Simulation summary

compound  space group  functional  E_f [eV per atom]
ordered SnTe₀.₁₂₅S₀.₈₇₅  Cm, monoclinic  rev-vdW-DF2  -0.5